DFT results

Compound	Symmetry	Method	Frequency of ²⁰⁹Bi's highest NQR line [MHz]
demicheleite-(Cl) (BiSCl)	-	r2SCAN+D4	62.6
YBi2O4I	No. 123	r2SCAN+rVV10	36.15